Simulation summary

crystal	system	functional	remark	result
fluorinated alpha-Al₂O₃(0001), 10.2 F/nm²	ligand transfer F* + HBr → Br* + HF, which hands Br to a top Al atom (originally bonded to 2 O and 2 F), 1.37 nm² supercell	r2SCAN+rVV10	the starting site has a lower form	zero-point correction to the adsorption energy before reaction 0.05 eV; zero-point correction to the reaction energy (from the separated reactants to the separated products) 0.05 eV
GaN (101̄0) surface, otherwise clean	reaction NH3(g) + CH3* → NH2* + CH4(g) (exchange with a surface group; the molecule's H atom bonds to the surface group's C atom, and the rest of the molecule stays on the surface) at a surface Ga atom, neighbouring N atom carrying H, lateral cell area 1.32 nm²	r2SCAN+rVV10	-	zero-point correction to the adsorption energy before reaction 0.13 eV; zero-point correction to the reaction energy (from the separated reactants to the separated products) 0.00 eV
pristine TiN(100) surface	reaction TiCl4 → TiCl3* + Cl* (dissociative adsorption), 1.16 nm² supercell	r2SCAN+rVV10	-	zero-point correction to the adsorption energy before reaction 0.06 eV
amorphous Si3N4 with 4.3 F and 4.3 NH per nm²	etch step (*N)2SiF2 + H(g) → (*N)SiHF2 + *N• (H• breaking the Si-N back bond, from the Si side; once the site has reacted with 1 HF), at a site with one Si that starts bonded to F at 1.58, F at 1.58, N at 1.72 and N at 1.74 Å, whose 1.74 Å bond breaks, 1.16 nm² cell	r2SCAN+rVV10	one patch of a glass that a learned potential made; one site of one small amorphous model; the surface is metastable, as it has a lower form	zero-point correction to the adsorption energy before reaction 0.04 eV
wurtzite ZnO(0001) with a bridging hydroxyl coverage of 5.6 OH/nm²	reaction O-H* + Ti(OiPr)4 → O-Ti(OiPr)3* + iPrOH (first ligand exchange), 1.08 nm² supercell	r2SCAN+rVV10	the polar slab has an unscreened field	zero-point correction to the adsorption energy before reaction 0.01 eV; zero-point correction to the reaction energy (from the separated reactants to the separated products) 0.06 eV